Within r2SCAN, AlMo2N5 [P-1] is found to have a theoretical density of 4.80 g/cm3, a formation energy ΔE_cp relative to the most competing phases of 129 meV per atom, an E_coh of 5.46 eV atom⁻¹ and a DOS(E_F) of 0.05 per eV per atom.
MoRe2Os5C2 [P-6m2] was studied in r2SCAN, where its theoretical density equals 19.11 g/cm3, its formation energy ΔE_cp relative to the most competing phases equals 69 meV per atom, its E_coh equals 7.68 eV atom⁻¹ and its DOS(E_F) equals 0.44 per eV per atom.
Y2ZnNiSe5 [Cm] was studied in r²SCAN+rVV10, where its theoretical density equals 5.12 g/cm3, its formation energy ΔE_cp relative to the most competing phases equals 65 meV per atom, its E_coh equals 4.62 eV atom⁻¹ and its DOS(E_F) equals 0.06 per eV per atom.
Within r2SCAN, PdSnGe [C2/m] is found to have a theoretical density of 7.84 g/cm3, an E_coh of 4.01 eV atom⁻¹ and a DOS(E_F) of 0.252 per eV per atom.